Simulation summary

(10-10)-oriented SnRhZr surface (#189), top layer Zr, then Rh
functional: r2SCAN
work function: 3.91 eV

(001)-oriented Cr3Mo2C2 surface (#12), top layer Cr, then Mo
functional: r2SCAN
work function: 4.28 eV

(011)-oriented NaGe3P3 surface (#26), top layer Ge, then Na
functional: r2SCAN
work function: 4.22 eV

NiCuSb2 (P-3m1), (10-11) surface, ending in Sb over Cu
functional: r2SCAN
work function: 4.63 eV

MgZrPt2 (Fm-3m), (100) surface, ending in 2 Pt over MgZr
functional: r2SCAN
work function: 5.01 eV

(100)-oriented η-carbide-type Cu2Ti4O surface, top layer a half layer of Ti2O2, then 2 Cu
functional: r2SCAN
work function: 3.65 eV

(001)-oriented Sc4SiS2 surface (#63), top layer Sc, then S, Sc and S
functional: r2SCAN
work function: 3.04 eV

(100)-oriented W2CrTe2Se4 surface (#7), top layer Se, then W, Se and Se
functional: r2SCAN+rVV10
work function: 4.77 eV

(11-21)-oriented SnCuEr surface (#194), top layer CuSn, then Er
functional: r2SCAN
work function: 4.31 eV

Nb3Al2N (P4132), (111) surface, ending in Nb2N (out of Nb3N) over Al
functional: r2SCAN
work function: 3.78 eV

(0001)-oriented Ni3Mg2Si Laves phase surface, top layer Si, then Mg
functional: r2SCAN
work function: 4.14 eV

(001)-oriented Rh2HoSi2 surface (#139), top layer Si, then 2 Rh
functional: r2SCAN
work function: 4.67 eV

(111)-oriented Heusler InPd2Lu surface (#225), top layer a half layer of In, then Pd
functional: r2SCAN
work function: 4.38 eV

TiNb4S8 (P63/mmc), (10-10) surface, ending in half a plane of Nb over 2 S, 2 S, TiNb2, 2 S, 2 S, 2 Nb and 2 S
functional: r2SCAN
work function: 3.84 eV

Sc7AsS5 (Cmcm), (001) surface, ending in half a plane of S over Sc and S
functional: r2SCAN
work function: 3.52 eV

(011)-oriented Zn4Ti3Mg surface (#47), top layer a half layer of MgZn, then TiZn
functional: r2SCAN
work function: 3.93 eV

(10-10)-oriented hexagonal AlPdY surface (#189), top layer Y, then Pd
functional: r2SCAN
work function: 2.95 eV

(11-21)-oriented Zn6Nd2Ge3 surface (#189), top layer Zn, then Ge
functional: r2SCAN
work function: 4.36 eV

(112)-oriented AlCoFe2 surface (#71), top layer AlCoFe2, then AlCoFe2
functional: r2SCAN
work function: 4.74 eV

(110)-oriented IrBa6O2 surface (#15), top layer Ba, then Ir
functional: r2SCAN+rVV10
work function: 2.40 eV

(110)-oriented Pt3Ge surface (#140), top layer Pt2Ge2, then Pt
functional: r2SCAN
work function: 4.73 eV

(0001)-oriented Pt3FeO8 surface (#186), top layer Fe, then 4 O
functional: r2SCAN
work function: 7.30 eV

(10-11)-oriented Zr5C4O surface (#166), top layer Zr, then O and C
functional: r2SCAN
work function: 3.68 eV

Fe2RhPt (P4/mmm), (001) surface, ending in RhPt over 2 Fe
functional: r2SCAN
work function: 4.90 eV